- PtAuF₆ (P1̄): r2SCAN shifted to the HSE06 gap principal refractive index at 589 nm (56° from a) 1.93, n(589 nm) at 37° from the b axis 2.03, 589 nm refractive index for polarization 14° off the c-axis 2.16